DFT results

formula, space group, method, E_surf [J m⁻²]
V₅SiC₂(011) surface, "Immm, No. 71", DFT-r2SCAN, 2.53